DFT results

When tetragonal SeV$_2$ (space group P4/nmm) is calculated with rev-vdW-DF2, the D(E) averaged from about 0.2 eV below to about 0.2 eV above E$_F$ is 0.831 states/eV per atom.

When cubic Ne (space group Im$\bar{3}$m) ((001) in-plane biaxial strain of +2%) is calculated with LDA, the volume is 14.0 Å3/atom.

We ran PET-MAD-S 1.6 (machine-learned potential) on tetragonal CdIr$_2$Mo (space group P4/mmm) and found that its ΔE$_f$ is -0.11 eV atom⁻¹.

When orthorhombic CoZn (space group Pmmn) is calculated with PBEsol, the volume is 11.7 Å3/atom.

In the lab, OSn (P4/nmm) shows a = 3.79, c = 4.83 Å (romarchite) and a density of 6.446 g/cm³ (tetragonal). When romarchite (OSn) is calculated with r²SCAN+D3(BJ), the a is 3.795 Å, the c-axis lattice parameter is 4.786 Å, the mass density is 6.489 g/cc, the mean NN distance is 2.217 Å, the shortest O nearest-neighbour distance is 2.217 Å and the longest O bond length in the first coordination shell is 2.217 Å.

We ran r²SCAN on cubic Cr$_5$MgS$_8$ (space group F$\bar{4}$3m) (remark: doubtful: it includes the strain energy of another functional's geometry) and found that its ΔE$_f$ is -1.12 eV atom⁻¹.

When tetragonal BaCd$_3$Mg$_2$ (space group P4/mmm) is calculated with PBEsol, the K$_0$ is 37 GPa.

We ran HSE06 on trigonal Cl$_6$CrMgRb (space group P312) ((0001)-layered antiferromagnetic order) and found that its net magnetic moment μ is 0.00 μ_B/atom.

When CaMgHg2Zn3S7 (space group Cm) (at 2 GPa) is calculated with PBEsol, the volume is 22.0 Å3/atom.

When hexagonal AlMnNb (space group P6$_3$/mmc) (moments aligned ferromagnetically) is calculated with r²SCAN (remark: doubtful), the volume is 15.7 Å3/atom.

We ran r²SCAN on orthorhombic Ag$_4$Pt$_3$Sr$_2$ (space group Fmmm) and found that its D(E) averaged from about 0.2 eV below to about 0.2 eV above E$_F$ is 0.296 states/eV per atom.

We ran r²SCAN on trigonal GeSc$_2$Te (space group P$\bar{3}$m1) and found that its mass density is 5.077 g/cc, its mean NN distance is 2.818 Å, its a is 3.996 Å and its c-axis lattice parameter is 27.45 Å.

When KNaLiAg3P2 (space group R3m) is calculated with PBEsol (remark: doubtful: the cell is unstable against strain in DFT), the elastic stiffness coefficient c$_{11}$ is 33.47 GPa, the elastic stiffness coefficient c$_{12}$ is 54.26 GPa, the elastic stiffness coefficient c$_{13}$ is 23.47 GPa, the elastic stiffness coefficient c$_{33}$ is 67.17 GPa and the elastic stiffness coefficient c$_{44}$ is 6.52 GPa.

We ran r²SCAN+rVV10 on C14H12N2O4 (space group P-1) (remark: doubtful: the cell may not be fully relaxed) and found that its calculated band-gap energy is 3.14 eV.

When Ni4P2O9 (space group Pnma) is calculated with HSE06, the calculated band-gap energy is 3.60 eV.

When orthorhombic Al$_5$CuMn$_2$ (space group Amm2) is calculated with LDA, the D(E) averaged from about 0.4 eV below to about 0.4 eV above E$_F$ is 0.505 states/eV per atom, the spin polarisation near the Fermi level is -13.45 % and the highest spin magnetic moment among all atomic sites is 2.123 μ_B.

When Mn (space group Im-3m) (at 10 GPa) is calculated with PBEsol (remark: doubtful), the relative enthalpy ΔH vs. the P63/mmc polymorph is 108.5 meV per atom.

When Ni5AlSe2 (space group I4/mmm) (+2.25% biaxial strain in the (001) plane, other dimensions held) is calculated with r²SCAN+rVV10, the D(E) averaged from about 0.2 eV below to about 0.2 eV above E$_F$ is 0.557 states/eV per atom, the E$_{strained}$ − E$_{unstrained}$ is 7.257 meV per atom and the average of the two in-plane principal stresses (tension taken as positive) is 3.599 GPa.

In the lab, unstrained MnPd (P4/mmm) shows an ordered moment of 4.4 μB (for Mn, neutron diffraction). When B2 MnPd ((001) in-plane biaxial strain of +1.2%) is calculated with PBEsol+SOC (remark: not the ground state), the D(E) averaged from about 0.2 eV below to about 0.2 eV above E$_F$ is 0.513 states/eV per atom, the highest spin magnetic moment among all atomic sites is 3.873 μ_B and the maximum absolute m$_{orb}$ over all atomic sites is 0.027 μ_B.

We ran TPSS on RhCo6Pt (space group P-6m2) and found that its net magnetic moment μ is 1.42 μ_B/atom.

We ran TASK on TlLaIn2Cl6 (space group R3) and found that its orientationally averaged effective hole mass (harmonic average) is 2.141 m_e.

When wolframite InO$_4$Ta (-3% [100] uniaxial strain, lateral dimensions fixed) is calculated with PBEsol (remark: doubtful), the orientationally averaged effective hole mass (harmonic average) is 2.033 m_e.

When tetragonal CoPW$_4$ (space group P4/mcc) is calculated with LAK (remark: doubtful: it includes the strain energy of another functional's geometry), the ΔE$_f$ is 0.02 eV atom⁻¹.

We ran HSE06 on RuAsS (space group P21) (remark: doubtful: it includes the strain energy of another functional's geometry) and found that its ΔE$_f$ is -0.70 eV atom⁻¹.

We ran rVV10 on NbMn2Te6 (space group C2/m) (+0.8% biaxial strain in the (010) plane) and found that its net magnetic moment μ is 0.46 μ_B/atom.

When Al2NP (space group R3m) (+0.8% biaxial strain in the (10-10) plane) is calculated with r²SCAN+D3(BJ), the calculated band-gap energy is 0.00 eV.

We ran PBEsol on orthorhombic Ir$_2$MnTa (space group Pmmm) ((001) in-plane biaxial strain of -0.75%) (remark: not the ground state) and found that its net magnetic moment μ is 0.00 μ_B/atom.

We ran LDA on SrCuMnGe2 (space group F222) (F222 order) (remark: not the ground state) and found that its net magnetic moment μ is 0.50 μ_B/atom.

We ran MS0 on monoclinic AlBGaP$_3$ (space group Cm) (remark: doubtful) and found that its electron band mass is 0.37 m_e.

We ran HSE12s on tetragonal NiPt$_6$Ru (space group P4/mmm) (remark: doubtful) and found that its volume is 14.8 Å3/atom.

We ran r²SCAN on blue gold (AuIn$_2$) (uniaxially strained by +1.5% along [111]) and found that its D(E) averaged from about 0.2 eV below to about 0.2 eV above E$_F$ is 0.333 states/eV per atom, its average band velocity magnitude at E$_F$ is 12.06 10⁵ m/s, its E$_{strained}$ − E$_{unstrained}$ is 0.275 meV per atom and its axial stress under uniaxial loading (tensile positive) is 0.586 GPa.

We ran LDA on AuPbSb (space group F-43m) and found that its volume is 25.8 Å3/atom.